## polar orthorhombic (Pca21) ZrO2 with Ca on 3.12% of the cation sites and compensating vacancies on 1.56% of the O sites, (111) film at +3% biaxial strain, one quasi-random Zr31CaO63 cell, uniform polarization reversal through the tetragonal structure
r2SCAN+rVV10 results
remark: not checked against measurements; the tetragonal structure is distorted; the reversed state isn't stable
barrier for reaching the tetragonal structure: 10.9 meV per formula unit

## w-aluminum nitride, As-for-Al substitution (As(Al)), charge +1, spin 1/2, about Cs symmetry, nucleus: Al with 4 N at 1.88 to 1.90 Å, 7.71 Å from the atom with the most spin, mean of 2 alike
DD-PBE0 on HSE06 geometries results
remark: this charge is never the stable one; rough, as it's sensitive to the k-mesh; the isotropic part lacks core polarization
isotropic component of the aluminum-27 hyperfine interaction: 5.83 MHz
²⁷Al dipolar hyperfine coupling b (A_∥ = a_iso + 2b): 0.28 MHz

## gas-phase dissociative ionization e⁻ + WCp(CO)2 → W(CO)2 + Cp⁺ + 2 e⁻
ωB97M-V//ωB97X-D3(BJ) results
remark: not checked against measurements; a ground state's spin is unsure
0 K thermochemical limit for the reaction: 13.37 eV

## low-cristobalite SiO2(101) with 4.9 single silanol groups per square nanometre, reaction O-TaCl4* + Si2H6 → O-TaHCl3* + SiH2(SiH3)Cl (ligand swap with a co-reactant; following O-H* + TaCl5 → O-TaCl4* + HCl; the grafted Ta is bonded to one O and one OH of the surface), 1.63 nm² cell
transition-state theory on HSE06-D3(BJ)//r2SCAN+rVV10 results
remark: not checked against measurements
log10[k(300 °C)/s⁻¹], starting from the adsorbed state: 2.9
log10[k(400 °C)/s⁻¹], starting from the adsorbed state: 4.2

## Si2Cl6 on the bare copper (111) surface, coverage 1.14 per nm², reacted: split into Si2Cl5 (on Cu) and Cl (on Cu), 1 Si-Cl bond opened
vdW-DF2 results
remark: the same calculation in r2SCAN+rVV10 missed its lab check; other products may be lower
adsorption energy of the reacted state relative to the gas-phase molecule (negative if exothermic): -0.82 eV

## clean ruthenium (0001) surface, reaction Ru(C6H6)(chd) → Ru(chd)* + C6H6* (Ru(C6H6)(chd) = (benzene)(1,3-cyclohexadiene)ruthenium) at a full inhibitor layer of bis(dimethylamino)dimethylsilane (bound by SiMe2(NMe2)2 → SiC6H17N2* + ½ H2; 1.9 per nm²), 1.57 nm² cell
optB88-vdW//r2SCAN+rVV10 results
remark: not checked against measurements; a higher saddle may lie on the way; an unconfirmed saddle; the inhibitors move aside, over an unknown barrier
energy of the transition state with respect to the separated reactants: 0.44 eV
energy barrier with respect to the adsorbed state: 1.34 eV
change in transition-state energy on inhibition, inhibited minus uninhibited, most favourable site on each surface: 2.83 eV

## the reaction CH2* → CH* + H* on Si-terminated C54-TiSi2(111)
RPBE//rev-vdW-DF2 results
activation energy (E_a) relative to the adsorbed reactant state: 0.67 eV

## (001) SnF4 surface, ligand transfer F* + BCl3 → Cl* + BFCl2, which hands Cl to a top Sn atom (originally bonded to 6 F), 1.65 nm² cell
transition-state theory on RPBE//r2SCAN+rVV10 results
remark: r2SCAN+rVV10 missed its lab check on barriers
log10 of the pseudo-first-order rate constant in s⁻¹ per free site, from the gas at 1 Torr and 150 °C: -15.1
log10 of the pseudo-first-order rate constant in s⁻¹ per free site, from the gas at 1 Torr and 250 °C: -12.1
log10 of the pseudo-first-order rate constant in s⁻¹ per free site, from the gas at 1 Torr and 350 °C: -10.1

## amorphous multicomponent oxide with In, Ga and Zn cations in a mole ratio of 3:1:1, In atom (bonded to 6 O; 3.11 Å from the defect) at interstitial H (charge -1; as a hydroxyl; nearest metals In at 2.5 Å, Zn at 2.7 Å, In at 2.7 Å, In at 2.8 Å and Zn at 3.1 Å)
r2SCAN results
remark: such values missed their lab check, which had only other elements; a learned potential made the glass; it may ionize in a larger cell; metals trap two of the electrons, and in HSE06 such forms are almost never as stable as charge +1
C_Q(¹¹⁵In): -109 MHz
quadrupolar asymmetry: 0.89

## splitting of the Ge–H bond in Ge(GeH3)(OH)2–H (a cluster mimicking Ge) on reaction with HF under aqueous conditions, 3 further explicit waters, etchant at 1 mol/L, associative path
B3LYP-D4/C-PCM results
remark: this method missed its lab check; ωB97M-V's barriers for Ge and SiGe are far above those from measured etch rates
Gibbs free energy rise ΔG (25 °C, between the two barrier-defining points of ωB97M-V): 117.0 kJ mol⁻¹

## adsorbed AlH(N(CH3)2)2 on RhAl(110) (Al/Rh termination)
optB88-vdW//rev-vdW-DF2 results
remark: the same calculation in rev-vdW-DF2 missed its lab check on binding energies
adsorption free energy in the harmonic approximation at 200 °C and 10 Pa: -1.80 eV
adsorption free energy in the harmonic approximation at 300 °C and 10 Pa: -1.49 eV
adsorption free energy in the harmonic approximation at 400 °C and 10 Pa: -1.18 eV

## Al (aluminum) (No. 225), suspended (100)-oriented film, 0.8 nm in thickness,, 4 atomic layers, 300 K, current along [011]
RPBE on rescaled r2SCAN geometries results
remark: not checked against measurements
ballistic Landauer conductance per width: 15.7 G₀/nm
ballistic conductance per unit area: 1.49 ×10¹⁵ S/m²
ratio of ballistic conductance per cross-sectional area to that of the bulk: 1.04
conductivity relative to bulk at the same constant relaxation time: 0.952